First-principles data

Calculations on a nearest-neighbor Sn_Si–N_Si pair in elemental silicon (charge +1, C3v symmetry, atom: the defect's N, with 3 Si and 1 Sn as neighbours) with r2SCAN (remark: may depend on the cell's size and k-points) yield a highest single-atom vibrational wavenumber with all other atoms frozen of 469 cm-1, a second-highest vibrational wavenumber from the single-atom partial Hessian (all other atoms frozen) of 464 cm-1 and a lowest principal Einstein frequency of the atom with the rest of the lattice held fixed of 395 cm-1.
With HSE06 at r2SCAN's lattice, we obtain for Hf on Si's site next to P on Si's site in β-Si3N4 (P63/m) (charge +1, C1 but nearly Cs symmetry, atom: the defect's P, with 4 N as neighbours) a highest single-atom vibrational wavenumber with all other atoms frozen of 673 cm-1.
With r2SCAN, we obtain for the Al_Hf defect in baddeleyite-type hafnium dioxide (charge -1, C1 symmetry, atom: the defect's Al, with 6 O as neighbours) a highest single-atom vibrational wavenumber with all other atoms frozen of 403 cm-1, a second-highest vibrational wavenumber from the single-atom partial Hessian (all other atoms frozen) of 340 cm-1 and a lowest principal Einstein frequency of the atom with the rest of the lattice held fixed of 304 cm-1.
Calculations on a nearest-neighbor P_C–F_C pair in 4H-carborundum (4H polytype, charge 0, C1 symmetry, atom: the defect's F, with 1 Si as neighbours) with RPBE at r2SCAN's lattice (remark: the structure may be metastable in r2SCAN) yield a highest single-atom vibrational wavenumber with all other atoms frozen of 661 cm-1.
Calculations on the Si_As defect in gallium monoarsenide (charge -1, Td symmetry, atom: the defect's Si, with 4 Ga as neighbours) with r2SCAN yield a highest single-atom vibrational wavenumber with all other atoms frozen of 356 cm-1, a second-highest vibrational wavenumber from the single-atom partial Hessian (all other atoms frozen) of 356 cm-1 and a lowest principal Einstein frequency of the atom with the rest of the lattice held fixed of 355 cm-1.
Calculations on the H_i defect in α-quartz silicon(IV) oxide (P3221, no. 154) (charge +1, C1 symmetry, atom: the defect's H, with 1 O as neighbours) with r2SCAN (remark: may depend on the cell's size and k-points) yield a highest single-atom vibrational wavenumber with all other atoms frozen of 3087 cm-1, a second-highest vibrational wavenumber from the single-atom partial Hessian (all other atoms frozen) of 1255 cm-1 and a lowest principal Einstein frequency of the atom with the rest of the lattice held fixed of 673 cm-1.
Calculations on the C_S defect in 2H-tungsten(IV) sulfide (2H polytype, at the measured lattice, charge 0, C3v symmetry, atom: the defect's C, with 3 W as neighbours) with r2SCAN yield a highest single-atom vibrational wavenumber with all other atoms frozen of 652 cm-1, a second-highest vibrational wavenumber from the single-atom partial Hessian (all other atoms frozen) of 645 cm-1 and a lowest principal Einstein frequency of the atom with the rest of the lattice held fixed of 624 cm-1.
With HSE06, we obtain for S on Ge's site in diamond-cubic Ge (Fd-3m) (at the measured lattice, charge +2, Td symmetry, atom: the defect's S, with 4 Ge as neighbours) an Einstein frequency along the stiffest axis (all other atoms fixed, 64-site supercell, single k-point) of 228 cm-1.
Calculations on a nearest-neighbor O_i–Hf_In pair in monoclinic indium gallium zinc oxide (P2/m, no. 10) (Ga and Zn ordered in rows, charge +1, C1 but nearly Cs symmetry, atom: the defect's O, with 1 O, 1 Ga and 1 Hf as neighbours) with r2SCAN yield a highest single-atom vibrational wavenumber with all other atoms frozen of 715 cm-1, a second-highest vibrational wavenumber from the single-atom partial Hessian (all other atoms frozen) of 496 cm-1 and a lowest principal Einstein frequency of the atom with the rest of the lattice held fixed of 216 cm-1.
Calculations on a nearest-neighbor H_i–F_O pair in sapphire (aluminium oxide) (charge -2, C1 symmetry, atom: the defect's H, with 2 Al as neighbours) with r2SCAN yield a highest single-atom vibrational wavenumber with all other atoms frozen of 2502 cm-1, a second-highest vibrational wavenumber from the single-atom partial Hessian (all other atoms frozen) of 1336 cm-1 and a lowest principal Einstein frequency of the atom with the rest of the lattice held fixed of 924 cm-1.
Calculations on Si on Zr's site next to interstitial H in monoclinic ZrO2 (P21/c) (charge +1, C1 symmetry, atom: the defect's H, with 1 O as neighbours) with r2SCAN yield a highest single-atom vibrational wavenumber with all other atoms frozen of 3167 cm-1, a second-highest vibrational wavenumber from the single-atom partial Hessian (all other atoms frozen) of 1057 cm-1 and a lowest principal Einstein frequency of the atom with the rest of the lattice held fixed of 797 cm-1.
Calculations on the O_i defect in beta-gallia (C2/m, no. 12) (charge -2, Cs symmetry, atom: the defect's O, with 4 Ga and 3 O as neighbours) with PBEsol at r2SCAN's lattice yield an Einstein frequency along the stiffest axis (all other atoms fixed, 80-site supercell, single k-point) of 493 cm-1.